First-principles data

Q: What does DFT-r2SCAN give for Rh₂Ga₂Sn (P3̄m1, no. 164)?
A: The minimum optical phonon frequency ω_min at the Γ point (imaginary modes negative) is 95.30 cm^-1.